DFT (r2SCAN) run on L12 Al3Ho finished: K0 = 86 GPa
DFT (r2SCAN) run on CuNiY (space group Pmma), (001) surface plane, non-spin-polarized finished: E_vac − EF = 4.2 eV